Compound; Space group; Method; Result
triclinic Co3AsP; P1, triclinic; r2SCAN+rVV10; net magnetic moment μ 0.00 μB per atom
monoclinic Pb5O4; C2/m, monoclinic; r2SCAN+rVV10; "crystal density 9.63 g/cm³; E_hull (compound itself excluded from the hull) 155 meV/atom; cohesive energy of the solid 3.97 eV per atom; total density of states (TDOS) at E_F 0.12 per eV per atom"